Calculated properties

| Formula | Case | Theory | Result |
|---|---|---|---|
| gaseous Hf(Si(OH)3)(CH3)2Cp | - | ωB97X-D3(BJ) | molecular dipole moment 1.22 D |
| gaseous Hf(CH3C(O)O)Cl3 | - | ωB97X-D3(BJ) | molecular dipole moment 4.79 D |
| gaseous [IrCl(PF3)2]2 | - | PBE0-D3(BJ) | μ 0.36 D |
| gaseous IrH(OH)Cl3 | - | ωB97X-D3(BJ) | molecular dipole moment 1.04 D |
| gaseous Cu(nacnac)(NCMe) | name: (acetonitrile)(N,N'-dimethyl-2,4-pentanediiminato)copper | ωB97M-V without VV10//ωB97X-D3(BJ) | molecular dipole moment 3.05 D |
| gaseous Pb(C14H23)2 (C14H23 has SMILES CC(C)c1cc(C(C)C)c(C(C)C)[cH-]1) | derived from the crystal (space group P-1, 1 formula unit per primitive cell) | rev-vdW-DF2 | molecular dipole moment 0.10 D; smallest harmonic vibrational wavenumber ν̃_min 11 1/cm; mean distance between bonded lead and carbon atoms 2.782 Å |
| gaseous Ga2(C5H12N3)2(NMe2)4 (C5H12N3 has SMILES CN(C)C(=[N-])N(C)C) | from the crystal with space group P-1, 2 formula units per primitive cell, hypothetical packing copied from the Al analogue, an ordered model of a disordered crystal | rev-vdW-DF2 | molecular dipole moment 0.02 D; mean distance between bonded gallium and nitrogen atoms 1.935 Å |
| gaseous GeBrCl3 | - | ωB97X-D3(BJ) | molecular dipole moment 0.35 D |